Crystal  Space group  System  Method  Mean outward shift of the defect site's first shell of neighbours [Å]  Largest shift of a host atom [Å]
HfZrO4  I41/a  neutral point defect v_{Hf}, 24-atom supercell  DFT (PBEsol)  0.282  0.375
InGa5As2Sb4  P3m1  neutral As vacancy (next to 1 Ga and 3 In), 36-atom cell  r2SCAN meta-GGA  -0.436  0.453
Al4TeSe2S  P3m1  neutral point defect v_{S}, 32-atom supercell  PBE+D3(BJ)  -0.131  0.133
Ge4Si3  R3m  neutral point defect v_{Si} (site 2 of 6), 42-atom supercell  DFT (PBEsol)  -0.354  0.399
ZnMgSeTe  P3m1  neutral point defect v_{Te}, 36-atom supercell  DFT (PBE)  -0.253  0.686
CuAu-ordered InGaSb2  P-4m2  neutral point defect v_{In}, 32-atom supercell  DFT (PBEsol)  -0.493  0.497
Mo4Se7Te  P3m1  neutral Se vacancy (site 3 of 7), 36-atom cell  PBE+D3(BJ)  -0.011  0.062
In2Ga3AlN6  P3m1  neutral point defect Al_{In} (site 1 of 2), 36-atom supercell  DFT (PBE)  -0.213  0.249